DFT results

At the LAK on r²SCAN geometries level, an In atom (neighbours O at 2.03, 2.09, 2.20, 2.24 and 2.34 Å; nearest metal Zn at 2.88 Å; 2.65 Å from the defect) at interstitial H (charge +1; as a hydroxyl; nearest metals Zn at 2.5 Å, Zn at 2.6 Å, In at 2.7 Å, Zn at 2.9 Å and Zn at 3.0 Å) in InGaZnO4 quenched into the amorphous state at 3 K ps⁻¹ (remark: such values missed their lab check, which had only other elements; a learned potential made the glass) shows a ¹¹⁵In NMR quadrupolar coupling parameter C_Q of -316 MHz and an electric field gradient asymmetry parameter of 0.18.